Computed values

According to r²SCAN, a Zn atom (neighbours O at 1.85 and 1.94 Å; H at 1.58 Å; nearest metal Zn at 2.88 Å; 1.58 Å from the defect) at an O vacancy with one H 2.0 Å away (charge -1; as H on metal; the missing O was bonded to 1 In and 3 Zn; the metals nearest to the vacant site are In at 1.6 Å, Zn at 1.9 Å, Zn at 2.1 Å, Zn at 2.6 Å and Zn at 3.3 Å) in amorphous In-Zn oxide (In:Zn = 1:1) (remark: not checked against measurements; a learned potential made the glass; it may ionize in a larger cell; metals trap two of the electrons, and in HSE06 such forms are almost never as stable as charge +1; without the cell's charged background, about 0.2 eV higher per unit of positive charge; with the core hole its sign may differ) has an initial-state Zn 1s binding-energy shift (relative to its element's mean in the defect-free film) of 1.11 eV and an initial-state Zn 1s binding-energy shift (relative to the same atom without the defect) of 0.96 eV.
According to r²SCAN, a Zn atom (bonded to 4 O; 3.64 Å from the defect) at an O vacancy (charge 0; the missing O was bonded to 1 Ga and 2 Zn; nearest metals Zn at 1.3 Å, Ga at 1.6 Å, Zn at 2.2 Å, Zn at 3.4 Å and Ga at 3.4 Å) in a-GaZnO (Ga:Zn = 1:2) (remark: not checked against measurements; a learned potential made the glass; with the core hole its sign may differ) has an initial-state Zn 1s binding-energy shift (relative to its element's mean in the defect-free film) of -0.58 eV and an initial-state Zn 1s binding-energy shift (relative to the same atom without the defect) of -0.32 eV.